DFT results

According to PET-OMAD-S (machine-learned potential), gamma-molybdenum monocarbide has a shear modulus (VRH average) of 212.2 GPa, a Young's modulus E in the Hill approximation of 522.5 GPa, a stiffness matrix element C11 of 560.5 GPa, a stiffness matrix element C12 of 168.4 GPa, a stiffness matrix element C13 of 181.0 GPa and a stiffness matrix element C33 of 760.9 GPa. At the PBEsol level, rock salt strontium sulfide (pressurized to 2 GPa) (remark: without LO-TO splitting) shows a top zone-centre optical mode of 199 cm-1. In the lab, SrS (NaCl type, Fm-3m) at ambient pressure shows a zone-centre TO phonon of 194 cm⁻¹. According to HSE06@PBE, NaN3 [R-3m] (+3% uniaxial strain along [0001]) has a calculated E$_g$ of 5.17 eV. According to BLYP, La$_2$O$_2$Se (lanthanum oxyselenide) [P$\bar{3}$m1, trigonal] (remark: doubtful) has an electron band mass of 0.91 m_0. At the PBEsol level, rock salt scandium phosphide [Fm$\bar{3}$m, cubic] shows a compression modulus of 105 GPa. According to PBEsol, intermetallic LiAg [P4/mmm, tetragonal] has a calculated E$_g$ of 0.00 eV. According to r2SCAN, zinc-blende CdTe [F-43m] (+2.4% biaxial strain in the (001) plane, other dimensions held) has an electron band mass of 0.08 m_0. Experimentally, unstrained CdTe (F-43m) has an electron mass of 0.11 m_e (density-of-states). According to PBEsol+SOC, intermetallic RuCu [P$\bar{6}$m2, hexagonal] has a calculated E$_g$ of 0.00 eV. According to PBEsol, the zirconium titanium silicide ZrTiSi$_4$ [F222, orthorhombic] has a ρ of 4.616 g/cm3, a mean NN distance of 2.587 angstrom, a unit-cell parameter a of 4.923 angstrom, a cell parameter along the b axis of 8.420 angstrom, a lattice parameter c of 8.727 angstrom and an average of the 10 shortest interatomic distances from the Zr site of 2.744 angstrom. According to PBEsol, RhNaK2F6 [Fm-3m] has a lowest zone-centre optic mode frequency (negative when imaginary) of -62.92 cm-1. According to GW (G0W0@PBEsol), zinc-blende AlP [F-43m] (at 1.5 GPa) has a calculated E$_g$ of 2.24 eV. As measured, AlP (F-43m) at ambient pressure has a band gap of 2.45 eV (300 K, indirect). At the PBEsol level, MgS [F-43m] shows a compression modulus of 58 GPa. Measurements on MgS (Fm-3m) find a bulk modulus of 78.9 GPa. At the r2SCAN level, L12 scandium trialuminide [Pm$\bar{3}$m, cubic] shows an electronic density of states near the Fermi level (within about 0.2 eV) of 0.288 states/eV per atom, an average v$_F$ of 8.157 10⁵ m/s, a ħω_p (directional average) of 5.915 eV and a mean ρ$_0$ × λ over crystal directions of 13.23 10⁻¹⁶ Ω m². At the revPBE level, γ-CuTi-type TiAg (under biaxial strain of +1.5% in the (001) plane) (remark: doubtful) shows an average v$_F$ of 2.931 10⁵ m/s and an energy difference ΔE with respect to the unstrained lattice of 3.765 meV per atom. At the PBEsol level, B2 RhIn shows a compression modulus of 176 GPa. According to PET-OMat-S (machine-learned potential), TiGeSi [Fdd2] has a volume per atom of 15.2 Å³/atom.